Calculated properties

Calculations on Si3Ge (110) [diamond structure (100)] on a MoO3 (100) substrate with r²SCAN+rVV10 yield a W_sep of 2.14 J m⁻², a minimum atom–atom distance between film and substrate of 1.68 Å and an interface dipole potential step ΔV of -2.08 eV.
With r²SCAN+rVV10, we obtain for TiAl (101) on a SrCu2O2 (100) substrate (remark: this method failed a lab check: work of separation) a W_sep of 2.07 J m⁻².
With r²SCAN+rVV10, we obtain for TaRuSb (100) on a Sr2TiO4 (001) substrate a W_sep of 0.97 J m⁻², a minimum atom–atom distance between film and substrate of 2.07 Å and an interface dipole potential step ΔV of 1.95 eV.
Calculations on WSi2 (001) on a Co2B (101) substrate with r²SCAN+rVV10 yield a W_sep of 4.53 J m⁻², a minimum atom–atom distance between film and substrate of 1.99 Å and a CPD of 0.06 eV.
Calculations on TiSi (001) on a ZnGeN2 (100) substrate with r²SCAN+rVV10 (remark: this method failed a lab check: work of separation) yield a W_sep of 2.41 J m⁻².
With r²SCAN+rVV10, we obtain for P-31m BaSb2O6(10-12) on Cmc21 SrBi2Ta2O9(100) a W_sep of 1.25 J m⁻², a minimum atom–atom distance between film and substrate of 2.02 Å and an interface dipole potential step ΔV of 2.10 eV.
Calculations on Fm-3m Co2MnGe(110) on Pm-3m ScRh3(110) with r²SCAN+rVV10 yield a W_sep of 4.08 J m⁻², a minimum atom–atom distance between film and substrate of 2.47 Å and a CPD of 0.24 eV.
With r²SCAN+rVV10, we obtain for Pt (111) on a Li-terminated LiAlO2 (101) (γ-LiAlO2 type) substrate (remark: this method failed a lab check: a work of adhesion's change between two substrates) a W_sep of 0.93 J m⁻², an interfacial work of adhesion (bounded above by 2γ of the metal) of 0.93 J m⁻² and a contact angle of 124 degrees.
With r²SCAN+rVV10, we obtain for cubic LaAlO3 (110) on a GaP (110) substrate a W_sep of 1.62 J m⁻², a minimum atom–atom distance between film and substrate of 1.96 Å and an interface dipole potential step ΔV of -1.86 eV.
With r²SCAN+rVV10, we obtain for In (001) on a cubic GeTe (100) substrate (remark: this method failed a lab check: work of separation) a W_sep of 0.63 J m⁻².
With r²SCAN+rVV10, we obtain for IrO2 (110) on a Sr3Ti2O7 (001) substrate (remark: this method failed a lab check: work of separation) a W_sep of 1.48 J m⁻².
Calculations on MoP2 (021) on an Ag (111) substrate with r²SCAN+rVV10 yield a W_sep of 1.86 J m⁻², a minimum atom–atom distance between film and substrate of 2.35 Å and a CPD of 0.24 eV.
Calculations on AlInP2 (100) [zincblende (110)] on a LaCuOSe (102) substrate with r²SCAN+rVV10 yield a W_sep of 1.06 J m⁻², a minimum atom–atom distance between film and substrate of 1.79 Å and an interface dipole potential step ΔV of 1.32 eV.
With r²SCAN+rVV10, we obtain for CaSnF6 (01-12) on a CaP (10-10) substrate a W_sep of 1.37 J m⁻², a minimum atom–atom distance between film and substrate of 2.13 Å and an interface dipole potential step ΔV of 0.34 eV.
Calculations on Y2C (0001) on a Cu2O (111) substrate with r²SCAN+rVV10 (remark: this method failed a lab check: work of separation) yield a W_sep of 4.60 J m⁻².
With r²SCAN+rVV10, we obtain for Cu (111) on a NbB (010) (CrB type) substrate a W_sep of 3.71 J m⁻², an interfacial work of adhesion (bounded above by 2γ of the metal) of 3.71 J m⁻², a contact angle of 0 degrees and an interface distance d_int of 2.24 Å.